Computed values

With rev-vdW-DF2, we obtain for Hf(OtBu)4 adsorbed on TiN(111), with a full layer of O in the places of the next N (associative (non-dissociative) adsorption at 0.68 nm⁻²) (remark: an idealized termination; a bond of the surface opens) a shortest adsorbate–surface O–Ti distance of 2.02 Å.